Computed values

Formula & Case & Theory & Remark & Result \\
\hline
tetragonal P42/nmc ZrO2 with Si substituting 6.25% of the cations & in-plane lattice fixed to the polar phase's (001) plane at +2% biaxial strain, most stable orientation of this phase, one Zr30Si2O64 special quasirandom structure & HSE06 on r2SCAN+rVV10 geometries & not checked against measurements; the tetragonal cell is distorted, and is tetragonal only on average & calculated band gap (counting any defect levels) 5.63 eV \\
wurtzite Al0.67Sc0.33N in which Ca replaces 2.08% of the cations and O replaces 2.08% of the anions & unstressed, one Al31Sc16CaN47O SQS, +P to −P along the lowest unconstrained path located, 48 f.u. switched & HSE06 on r2SCAN+rVV10 geometries & - & calculated band gap (at the transition state) 4.14 eV \\
Ruddlesden-Popper Ba3Zr2O7 & (001) film at -2% biaxial strain, space group Ccce & DFT (LDA) & not checked against measurements & calculated band gap 3.50 eV \\
layered hexagonal (held flat) Al0.67Sc0.33N with Mg on 8.33% of the cation sites and O on 8.33% of the anion sites & stress-free, one quasi-random Al28Sc16Mg4N44O4 cell & DFT (LDA) & the same calculation in HSE06 missed its lab check & calculated band gap (counting any defect levels) 1.63 eV \\